1. TbAuGa2 (space group Cmcm), compare: mixture: BEEF-vdW formation energy in BEEF-vdW -0.614 eV per atom, spread of the formation energy over BEEF-vdW's ensemble 0.117 eV per atom, spread of the energy above the mixture of its competing phases 13 meV per atom, share of the ensemble in which it lies below the mixture of its competing phases 93 %
2. MgCo$_6$Ge$_6$ (space group P6/mmm), compare: mixture: BEEF-vdW formation energy in BEEF-vdW -0.149 eV per atom, spread of the formation energy over BEEF-vdW's ensemble 0.119 eV per atom, spread of the energy above the mixture of its competing phases 37 meV per atom, share of the ensemble in which it lies below the mixture of its competing phases 46 %
3. Cr$_3$RhN (space group Pm$\bar{3}$m), compare: mixture: BEEF-vdW formation energy in BEEF-vdW -0.203 eV per atom, spread of the formation energy over BEEF-vdW's ensemble 0.141 eV per atom, spread of the energy above the mixture of its competing phases 45 meV per atom, share of the ensemble in which it lies below the mixture of its competing phases 76 %
4. PrNiSb (space group P63/mmc), compare: mixture: BEEF-vdW formation energy in BEEF-vdW -0.806 eV per atom, spread of the formation energy over BEEF-vdW's ensemble 0.131 eV per atom, spread of the energy above the mixture of its competing phases 79 meV per atom, share of the ensemble in which it lies below the mixture of its competing phases 63 %
5. InSb$_2$Se (space group P4/mmm), compare: mixture: BEEF-vdW (remark: relaxed again to a volume 8% larger than its try's) formation energy in BEEF-vdW -0.134 eV per atom, spread of the formation energy over BEEF-vdW's ensemble 0.058 eV per atom, spread of the energy above the mixture of its competing phases 43 meV per atom, share of the ensemble in which it lies below the mixture of its competing phases 0.00 %
6. pyrite-type platinum dibismuthide, compare: structure: BEEF-vdW formation energy in BEEF-vdW -0.198 eV per atom, spread of the formation energy over BEEF-vdW's ensemble 0.068 eV per atom, spread of the energy above the lower structure in its try's report 9 meV per atom, share of the ensemble in which it lies below the lower structure in its try's report 23 %